{"formula": "polar orthorhombic (Pca21) Hf0.5Zr0.5O2 with Gd on 12.5% of the cation sites, Si on 6.25% of the cation sites and compensating vacancies on 3.12% of the O sites", "case": "stress-free, one quasi-random Hf13Zr13Gd4Si2O62 cell", "xc": "r2SCAN", "remark": "not checked against measurements; a more distorted form of the stress-free polar phase is lower", "ε_∞ (mean)": 4.63}
{"formula": "diffusion of W along the (11-21)[1-100] symmetric tilt GB in hcp Ru", "xc": "r2SCAN", "remark": "this method missed its lab check", "activation enthalpy of diffusion in the [1-100] direction, including any defect formation enthalpy [eV]": 3.27, "activation enthalpy of diffusion in the [11-2-6] direction, including any defect formation enthalpy [eV]": 3.27, "change in diffusion activation energy from bulk to boundary (direction of lowest activation energy) [eV]": -1.99, "ΔQ + E_seg for the direction of lowest activation energy, with ΔQ = Q_gb − Q_bulk [eV]": -2.17}
{"formula": "amorphous InGaZnO_x (In/Ga/Zn molar ratio 3/1/1)", "case": "In atom (neighbours O at 2.11, 2.16, 2.17, 2.17, 2.22 and 2.35 Å; nearest metal Zn at 2.95 Å; 3.39 Å from the defect) at an O vacancy with one H 2.4 Å away (charge 0; as H on metal; the missing O was bonded to 3 In and 1 Ga; the metals nearest to the vacant site are Ga at 1.6 Å, In at 2.3 Å, In at 2.5 Å, In at 3.6 Å and Ga at 3.8 Å)", "xc": "LAK on r2SCAN geometries", "remark": "a learned potential made the glass; it may ionize in a larger cell; this form is never the stable one in HSE06", "s-orbital spin population in the atom's PAW sphere [electrons]": 0.003, "l = 1 projected spin population in the atom's PAW augmentation sphere [electrons]": 0.004, "d-orbital spin population in the atom's PAW sphere [electrons]": 0.001}
{"formula": "elemental silicon-I", "case": "Au-Li pair (Au(Si)–Li(i)), charge -1, spin 1/2, about C1 symmetry, nucleus: Si with 4 Si at 2.35 to 2.37 Å, 5.88 Å from the atom with the most spin", "xc": "DD-PBE0 on HSE06 geometries", "remark": "the isotropic part lacks core polarization", "Fermi-contact hyperfine coupling a for silicon-29 [MHz]": -20.4, "anisotropic part b of the silicon-29 hyperfine interaction (where A∥ = a + 2b) [MHz]": -3.46}
{"formula": "TiN(111)/o-Hf0.5Zr0.5O2/TiN(111) capacitor with 5.6 excess O atoms/nm²", "case": "Ti atom (bonded to 3 N at 2.01 to 2.09 Å, 2 O at 2.11 to 2.36 Å and 1 F at 2.56 Å; bonded to the added F; in the electrode's outer plane that the polarization points towards) at interstitial F (2.4 Å into the orthorhombic Hf0.5Zr0.5O2 from the electrode's outer plane that the polarization points towards) in a stack", "xc": "r2SCAN", "remark": "one small model of the interface; the oxide has a head-to-head domain wall", "net atomic charge of Ti from Bader analysis of the ground state [e]": 1.74}
{"formula": "monoclinic hafnium(IV) oxide", "sg": "P21/c, monoclinic", "case": "Te replacing O (Te(O)), charge +1, spin 1/2, on the O site with 3 Hf at a mean 2.08 Å, about C1 symmetry, nucleus: O with 4 Hf at 2.08 to 2.33 Å, 2.84 Å from the atom with the most spin", "xc": "HSE06", "remark": "this charge is never the stable one", "principal component of A(¹⁷O) with the smallest absolute value [MHz]": -7.44, "intermediate-magnitude principal value of the ¹⁷O hyperfine tensor [MHz]": -7.53, "largest-magnitude principal value of the ¹⁷O hyperfine tensor [MHz]": -13.9, "core contribution to the ¹⁷O Fermi contact term [MHz]": 1.52}
{"formula": "baddeleyite (zirconium(IV) oxide)", "case": "Cl-Sc pair (Cl(O)–Sc(Zr)), charge -1, spin 1/2, on the O site with 3 Zr at a mean 2.09 Å, about C1 symmetry, nucleus: Sc with 6 O at 2.03 to 2.61 Å and 1 Cl at 2.40 Å, part of the defect, 4.63 Å from the atom with the most spin", "xc": "PBEsol on HSE06 geometries", "∫(ρ↑ − ρ↓) dV over the atom's Voronoi cell [electrons]": 0.001}
{"formula": "V_O near the a-La2O3/a-HfO2 interface", "case": "distance to interface 2 = 5.8 Å, in a-La2O3, La coordination number 4", "xc": "HSE06", "remark": "one site in one model", "total spin magnetic moment (q = 0) [Bohr magnetons]": 0.00, "shortest La-La distance across the vacancy in charge state 0 [Å]": 3.81, "largest atomic Hirshfeld spin population, on La, charge state 0 [Bohr magnetons]": -0.18}
{"formula": "zero-bias MIM junction of FE Hf0.5Zr0.5O2(111) (Pca2_1) with Ru(0001) on both sides", "case": "6 cation planes thick, ordered alloy, hcp Ru strained to fit the film, abrupt single-domain model, polarization counted from cubic fluorite, with V in place of all the outermost cations and 1/2 O added for each outermost cation at its top interface, polarized toward the top interface", "xc": "r2SCAN+rVV10", "remark": "the same calculation in HSE06 missed its lab check; sensitive to spin; the film became distorted at an interface", "n-type Schottky barrier with polarisation pointing away from the interface [eV]": 1.90, "E_C − E_F at the interface that the polarisation points towards [eV]": 2.63, "Schottky barrier for holes Φ_Bp (P away from the contact) [eV]": 2.67, "φ_Bp at the interface where P points from the film into the electrode [eV]": 1.94}
{"formula": "CoSi2 (cobalt disilicide)", "sg": "Fm-3m, cubic", "case": "In diffusing by the vacancy mechanism, substitutional on the Si site, paired with V_Si", "xc": "r2SCAN", "QTAIM (Bader) net atomic charge of In at the saddle point [e]": 0.45, "μ(In) at the transition state [Bohr magnetons]": 0, "transition-state relaxation volume [Å^3]": 4.6, "closest In-Co contact in the saddle-point configuration [Å]": 2.42, "closest In-Si contact in the saddle-point configuration [Å]": 2.48}
{"formula": "amorphous In-Ga-Zn oxide (In:Ga:Zn = 3:1:2)", "case": "In atom (bonded to 5 O; 2.84 Å from the defect) at interstitial H (charge -1; as H on metal; nearest metals Zn at 1.7 Å, In at 1.8 Å, In at 2.8 Å, In at 2.8 Å and Ga at 3.4 Å)", "xc": "LAK on r2SCAN geometries", "remark": "such values missed their lab check, which had only other elements; a learned potential made the glass; usually not the lowest form at this charge", "indium-115 quadrupolar coupling C_Q [MHz]": -335}
{"formula": "gas-phase silyl group transfer between IrCl(CO)3 and SiH2Cl2 producing Ir(SiHCl2)(CO)3 and HCl", "xc": "CCSD(T)//ωB97X-D3(BJ)", "remark": "not checked against measurements", "Δ_rH(298 K) [kJ mol⁻¹]": 22.2}
{"formula": "zinc-blende GaAs", "sg": "F-43m", "case": "Sn on Ga's site next to a vacancy of Ga, net spin 2 μB at charge 0 and 1 μB at charge -1", "xc": "HSE06", "mass-weighted displacement ΔQ between charge states 0 and -1 [amu^½ Å]": 3.26, "max. atomic displacement, 0/-1 [Å]": 0.17}
{"formula": "N_Si defect near the polar-face SiO2/4H-SiC interface", "case": "0.6 Å from the SiO2/4H-SiC(000-1) interface (C face, interface 2), on the SiC side, site bonded to 4 C", "xc": "HSE06", "remark": "one site in one model; includes a wider rearrangement of the stack; this method missed its lab check", "trap energy E_T − E_V for the +1/0 transition, with E_V of 4H-SiC [eV]": 1.86, "thermodynamic charge-transition level ε(+1/0) below the conduction-band minimum of 4H-SiC [eV]": 1.27, "ε(+1/0) − E_VBM, a-SiO2 [eV]": 4.21, "depth of the (+1/0) defect level below the conduction band edge of amorphous SiO2 [eV]": 3.26, "trap energy E_T − E_V for the 0/-1 transition, with E_V of 4H-SiC [eV]": 2.55, "thermodynamic charge-transition level ε(0/-1) below the conduction-band minimum of 4H-SiC [eV]": 0.58}
{"formula": "(001)-oriented polar orthorhombic Hf0.5Zr0.5O2 (space group Pca2_1) between short-circuited titanium-terminated TiN(111) electrodes", "case": "8 cation planes across the film, ordered alloy, misfit taken up by straining the rock-salt TiN, abrupt single-domain approximation, P measured from cubic fluorite, 1/2 N inserted per terminal cation at the top interface, upward polarization", "xc": "PBEsol on r2SCAN+rVV10 geometries", "remark": "the same calculation in HSE06 missed its lab check; a band edge is near the Fermi level in r2SCAN+rVV10, so carriers may spill into the film; electrons in the film probably pin an interface's barrier", "E_C − E_F at the interface that the polarisation points towards [eV]": 0.24}
{"formula": "monoclinic ZrO2(010) between TiN(001) electrodes with 5.5 more O per nm²", "case": "Ti atom (bonded to 5 N at 1.96 to 2.19 Å and 1 Cl at 2.49 Å; bonded to the added Cl; 2.4 Å into the electrode from the electrode's outer plane) at Cl on N's site (in the electrode's outer plane) in a stack", "xc": "r2SCAN", "remark": "one small model of the interface", "net atomic charge of Ti from Bader analysis of the ground state [e]": 1.82}
{"formula": "bare Cu(110) surface", "case": "ordered monolayer of the carboxylic acid C11H5F17O2 (R-COOH → RCOO* + ½ H2, R = 1H,1H,2H,2H-perfluorodecyl), 3.19 molecules per square nanometre, with 2 in the computational cell", "xc": "optB88-vdW on rev-vdW-DF2 geometries", "remark": "this kind of calculation missed its lab check; such changes were mostly too negative; noisy by about 0.05 eV; a thicker slab binds a little more weakly", "work function change upon coating [eV]": 1.26}
{"formula": "GaN(0001), with H on three in four of the top Ga atoms", "case": "recoil ejection of GaH from the surface, 1.05 nm² cell, 0 K, one simulation of a 9.915 eV kick along the outward normal to the whole GaH unit, which is anchored by 3 Ga-N bonds and whose Ga sits 1.55 Å below the top atom", "xc": "r2SCAN molecular dynamics", "change in GaH height from 0 to 10.3 fs [Å]": 0.520, "change in GaH height from 0 to 22.3 fs [Å]": 1.05, "change in GaH height from 0 to 35.8 fs [Å]": 1.51, "change in GaH height from 0 to 58.3 fs [Å]": 2.00, "change in GaH height from 0 to 97.3 fs [Å]": 2.51}
{"formula": "CH2N* → HCN* + H* on Si/Ti-terminated Ti5Si3(0001)", "xc": "optB88-vdW//rev-vdW-DF2", "remark": "the same calculation in rev-vdW-DF2 missed its lab check; the program warned about an electronic state", "energy barrier for the surface reaction from the adsorbed initial state [eV]": 0.49}
{"formula": "Al substituting for Mo at the coincidence interface of tetragonal MoSi2(110) with bcc Ta(110)", "case": "one solute atom per 1.06 nm², matched at 3:7 surface cells, rotated by 24.7°, Ta strained by 1.4% and -3.1%", "xc": "r2SCAN", "remark": "this method missed its lab check; an idealized interface, with no sites tried inside the Ta; the conductor would break within itself first", "Rice-Wang embrittlement energy per solute atom, signed negative for embrittlers and positive for cohesion enhancers, solute ending up on the MoSi2 fracture surface [eV]": -1.34, "change in work of separation per unit area, solute on the MoSi2 fracture surface [J m⁻²]": -0.20}
{"formula": "reaction Ir(EtCp)(cod)* → Ir(cyclo[CCH2CH2CHCHCH2CH2CH])(EtCp)* + H* on Ir(111) precovered with 5.6 CO per nm²", "case": "1.61 nm² cell, cod: 1,5-cyclooctadiene", "xc": "harmonic transition-state theory on optB88-vdW//rev-vdW-DF2", "remark": "the same calculation in rev-vdW-DF2 missed its lab check on clean surfaces' barriers; the barrier may be too high, as the path starts above the reactants' lowest state; any barrier to entering the layer is left out; may be too fast, as any rise to the separated fragments isn't counted", "log10 of the reactive sticking coefficient at 300 °C, neglecting site blocking by the layer": -0.6}
{"formula": "NH2O⁻-induced splitting of Si(GeH3)2(OH)-GeH3 (SiGe model cluster) at its Si–Ge bond under aqueous conditions", "case": "with 3 extra explicit water molecules and 1 M etchant, via an associative route", "xc": "r2SCAN-D4/SMD//B3LYP-D4", "remark": "this method missed its lab check; the vibrations don't confirm a saddle", "Gibbs energy at 25 °C of the second transition state, where the silicon–germanium bond breaks, referenced to infinitely separated reactants [kJ mol⁻¹]": 3.6}
{"formula": "Si(001)/SiO2 interface, model 2", "case": "Si dangling bond (backed by three Si, a model of the Pb1 centre) near the interface, 1.1 Å into the Si from interface 2, total charge 0, reaction: Si• + H2O → Si-OH + H", "xc": "LC-ωPBE", "remark": "one path at one site in one model; the released atom ends up bonded, not free; not checked against measurements", "initial-state energy relative to the isolated neutral dangling bond and gas-phase H2O [eV]": 0.22, "saddle-point energy relative to the neutral dangling bond and H2O at infinite separation [eV]": 1.38, "E_FS − E(DB⁰) − E(H2O, gas) [eV]": 0.44}
{"formula": "amorphous InGaZnO_x (In/Ga/Zn molar ratio 2/1/2)", "case": "O atom (bonded to 2 In, 1 Ga and 1 Zn; 2.52 Å from the defect) at interstitial H (charge -1; as H on metal; nearest metals Ga at 1.7 Å, In at 1.8 Å, Zn at 3.0 Å, In at 3.0 Å and Zn at 3.1 Å)", "xc": "LAK on r2SCAN geometries", "remark": "such values missed their lab check; a learned potential made the glass; usually not the lowest form at this charge; includes a lasting rearrangement of the glass", "¹⁷O quadrupole coupling constant (C_Q) [MHz]": 1.83}